DFT results

crystal; functional; Mo-O separation at the saddle point for the dissociating bond [Å]; ν_imag of the transition state (magnitude, slab frozen) [cm^-1]; net Bader charge of the adsorbate at the transition state [e]; E_ZPE(TS) − E_ZPE(IS) [eV]
the reaction MoOBr4* → MoBr4* + O* on Mo/Si-terminated tetragonal MoSi2(110); rev-vdW-DF2; 3.12; 71; -2.26; -0.02